Simulation summary

Calculations on the reaction CH3CH(CH3)OH* → CH3C(CH3)OH* + H* on Rh(111) precovered with 1.9 (EtCp) per nm² (1.57 nm² cell) with harmonic transition-state theory on r2SCAN+rVV10//rev-vdW-DF2 (remark: the same calculation in rev-vdW-DF2 missed its lab check on clean surfaces' barriers; any barrier to entering the layer is left out; the slab's lower magnetic state isn't used; may be too fast, as any rise to the separated fragments isn't counted) yield a log10 of the reaction probability per collision from the gas (300 °C, if the layer doesn't block it) of -2.8.
With harmonic transition-state theory on optB88-vdW//rev-vdW-DF2, we obtain for the elementary step MoO2F2* → MoOF2* + O* on Al-covered Mo(110) with 14.3 preadsorbed Al atoms per nm² (surface cell area 1.12 nm²) (remark: the same calculation in rev-vdW-DF2 missed its lab check on clean surfaces' barriers; may be too fast, as any rise to the separated fragments isn't counted) a log10 of the reaction probability per collision from the gas (300 °C) of 0.0.
With harmonic transition-state theory on rev-vdW-DF2, we obtain for the reaction Ru(CH2CHCHCH2)(CO)3* → Ru(CH2CHCHCH2)(CO)2* + CO* on Ru(0001) precovered with 1.9 CH2CHCHCH2 per nm² (1.59 nm² cell) (remark: this method missed its lab check on clean surfaces' barriers; may be too fast, as any rise to the separated fragments isn't counted) a log10 of the reaction probability per collision from the gas (300 °C, if the layer doesn't block it) of 0.0.
With harmonic transition-state theory on optB88-vdW//rev-vdW-DF2, we obtain for the reaction Ru(Me-amd)2(CO)2* → Ru(Me-amd)(CO)2* + Me-amd* on Al-terminated RuAl(100) precovered with 2.5 CH3 per nm² (1.61 nm² cell, Me-amd: N,N'-dimethylacetamidinate) (remark: the same calculation in rev-vdW-DF2 missed its lab check on clean surfaces' barriers; the barrier may be far too high, as the path may not begin at the reactant's lowest pose; any barrier to entering the layer is left out; DFT didn't follow the whole path; may be too fast, as any rise to the separated fragments isn't counted) a log10 of the reaction probability per collision from the gas (300 °C, if the layer doesn't block it) of 0.0.
Calculations on the reaction HCHO* → CH2* + O* on Ir(111) precovered with 7.8 Cl per nm² (1.03 nm² cell) with harmonic transition-state theory on RPBE//rev-vdW-DF2 (remark: the barrier may be too high, as the path starts above the reactants' lowest state; the search may have missed a lower arrangement of the layer; a lower path, on which other bonds change too, may exist) yield a log10 of the reaction probability per collision from the gas (300 °C, if the layer doesn't block it) of -31.7.
With harmonic transition-state theory on r2SCAN+rVV10//rev-vdW-DF2, we obtain for the reaction Ni(iPr-dad)2* → Ni(CH3CH(CH3)NCHCHNC(CH3)CH3)(iPr-dad)* + H* on Ni/Si-terminated NiSi(111) precovered with 1.3 N(CH3)2 per nm² (1.54 nm² cell, iPr-dad: 1,4-diisopropyl-1,4-diazabutadiene) (remark: the same calculation in rev-vdW-DF2 missed its lab check on clean surfaces' barriers; any barrier to entering the layer is left out; may be too fast, as any rise to the separated fragments isn't counted) a log10 of the reaction probability per collision from the gas (300 °C, if the layer doesn't block it) of 0.0.
Calculations on Cl elimination from adsorbed IrCl3 to adsorbed IrCl2 on Si-terminated IrSi(011) (lattice axes b < a < c) carrying 8.3 I/nm² (surface cell area 1.57 nm²) with harmonic transition-state theory on rev-vdW-DF2 (remark: this method missed its lab check on clean surfaces' barriers; the layer rearranges into a higher form than its reference, and a lower one may exist; any barrier to entering the layer is left out; only an estimate, as no saddle converged; may be too fast, as any rise to the separated fragments isn't counted) yield a log10 of the reaction probability per collision from the gas (300 °C, if the layer doesn't block it) of 0.0.